Computed values

transition-state theory on rev-vdW-DF2//r2SCAN+rVV10 (no better than guessing on published processes) predicts that the initial uptake of triethylaluminium after the inhibitor aniline (100 Pa; a layer with a one-molecule gap in each cell wherever it stays) on bare Mo(110) versus amorphous SiO2 with 4.1 OH per nm² (precursor at 10 Pa) (remark: this method missed its lab check on sticking probabilities; first steps on ideal surfaces, not a film's selectivity; one patch of a glass that a learned potential made; the limits are for a further step that takes 1 s or no time; the slab has a lower form; this approach missed its lab check on selectivity; uptake on Mo(110) may be too high) has a lower limit of log10 of the uptake rate on Mo(110) over that on SiO2 (250 °C) of -1.9, a lower limit of log10 of the uptake rate on Mo(110) over that on SiO2 (350 °C) of -4.6, a upper limit of log10 of the uptake rate on Mo(110) over that on SiO2 (250 °C) of 0.0 and a upper limit of log10 of the uptake rate on Mo(110) over that on SiO2 (350 °C) of 0.1.